Calculated properties

When SnMnInTlI$_6$ (#146) is calculated with DFT (LDA), the m$_h$* (harmonic average over directions) is 0.424 m0 and the max. atomic spin moment m$_s$ is 4.381 μB.